Computed values

SiF<sub>2</sub>(CH<sub>3</sub>)<sub>2</sub>/Ru(0001) by rev-vdW-DF2 => intra-adsorbate C–Si bond length 1.85 Å, maximum Si-F bond length within the adsorbate 1.64 Å